Computed values

amorphous SiBCN with 8% H (modelled as Si28B24N54C8H10) (over 5 cells of 124 atoms) was studied in r2SCAN+rVV10 (remark: the glass is a bond-switching model), where its density equals 2.39 g/cm³. Within rev-vdW-DF2//r2SCAN+rVV10, the reaction 1/2 S2(g) → S(surface) on S-covered Ni(111) at a coverage of 1.6 S atoms/nm², starting from the clean surface (0.62 nm² surface cell) (remark: r2SCAN+rVV10 missed its lab check; its electronic state is in doubt) is found to have a cumulative average reaction energy up to this coverage, starting from zero of -2.81 eV. An In atom (in CH3In; bonded to C, and to 3 Ru of the surface) of reacted InMe3 (split into CH3In (on Ru) and 2 × CH3 (on Ru)) on adsorbate-free Ru(0001) (θ = 0.99 nm⁻²) was studied in PBEsol ΔSCF on r2SCAN+rVV10 geometries (remark: its lab check passed, but had no case like this; its calibration, in a metal, may not carry over; other products may be lower), where its binding energy of the In 3d5/2 photoemission line (zero at the Fermi level, calibrated using one measured line) equals 443.74 eV. Within harmonic transition-state theory on r2SCAN+rVV10//rev-vdW-DF2, the reaction Mo((CH3)3CN)2(NH2)* → Mo((CH3)3CNH)((CH3)3CN)(NH)* on Mo/N-terminated β-Mo2N(001) (remark: the same calculation in rev-vdW-DF2 missed its lab check on barriers; the program warned about an electronic state) is found to have a base-10 logarithm of the forward reaction rate constant in s⁻¹ at 200 °C of -0.1, a base-10 logarithm of the forward reaction rate constant in s⁻¹ at 300 °C of 2.3, a base-10 logarithm of the forward reaction rate constant in s⁻¹ at 400 °C of 4.0 and a log10 of the reverse rate constant in s⁻¹ at 300 °C of 4.0.